Simulation summary

* V2Ir3Cu3 (P-4m2), at 20 GPa: MS2 electronic density of states near the Fermi level (within about 0.2 eV) 0.886 states/eV per atom
* CGe7 (P-43m): LDA electronic density of states near the Fermi level (within about 0.2 eV) 0.100 states/eV per atom
* tin cadmium telluride (Sn2CdTe3) (P-3m1): PBE (remark: doubtful) electronic density of states near the Fermi level (within about 0.2 eV) 0.091 states/eV per atom
* SrPb (Cmcm): LAK electronic density of states near the Fermi level (within about 0.2 eV) 0.401 states/eV per atom, avg. Fermi velocity vF 4.625 10⁵ m/s
* ZrSSe (R3m): LDA (remark: doubtful) electronic density of states near the Fermi level (within about 0.2 eV) 0.218 states/eV per atom
* BaHfO6SrTa (F-43m): PBE electronic density of states near the Fermi level (within about 0.2 eV) 0.205 states/eV per atom
* vanadium platinum telluride (VPtTe4) (P2/m), +3% biaxial strain parallel to (100): PBE+D3(BJ) electronic density of states near the Fermi level (within about 0.2 eV) 0.705 states/eV per atom, spin polarisation of the electronic states near the Fermi level 52.79 %, maximum atom-resolved spin moment 1.611 μB, strain energy 12.71 meV per atom, average of the two in-plane principal stresses (tension taken as positive) 2.631 GPa
* MoP (P-6m2), +3.6% uniaxial strain along [11-20]: PBE electronic density of states near the Fermi level (within about 0.2 eV) 0.450 states/eV per atom, avg. Fermi velocity vF 5.531 10⁵ m/s, strain energy 14.76 meV per atom, uniaxial tensile stress (negative in compression) 8.810 GPa